We ran rev-vdW-DF2 on MoSeTe (P6$_3$mc) ((0001) in-plane biaxial strain of +0.5%) and found that its unit-cell parameter a is 3.442 Å, its c lattice constant is 13.51 Å, its mass per unit volume is 7.253 g cm⁻³, its mean nearest-neighbor separation is 2.615 Å, its shortest Se–neighbor distance in the first coordination shell is 2.556 Å and its longest Se–neighbour distance in the first coordination sphere is 2.556 Å.